r2SCAN gives tetragonal CaScPd2 [P4/mmm, tetragonal] a Ca 3d projected DOS at the Fermi level (states/eV per Ca atom) of 0.40, a Sc 3d projected DOS at the Fermi level (states/eV per Sc atom) of 0.75 and a Pd 4d projected DOS at the Fermi level (states/eV per Pd atom) of 0.13.
r2SCAN+U shifted to the HSE06 gap gives monoclinic Na4CrV3O8 [C2/m, monoclinic] a calculated absorption onset relative to the band gap of 0.45 eV, a lowest photon energy with direct absorption coefficient α_dir ≥ 10 μm⁻¹ of 3.00 eV, a linear absorption coefficient (direct transitions, 589 nm) of 0.00 per μm and a maximum theoretical PV efficiency for a 0.5-micrometer-thick absorber (direct absorption only) of 4.2 %.
r2SCAN predicts that InTa3O9 [P21/m] has a conduction-band effective mass at 11° from the a axis of 0.66 m0, an effective electron mass at 11° to the ab-plane normal of 0.99 m0 and an electron effective mass along [010] of 2.4 m0.
r2SCAN+rVV10 predicts that trigonal LiAgPuCl6 [P-31c, trigonal] has a saturation magnetic polarisation J_s of 0.21 T.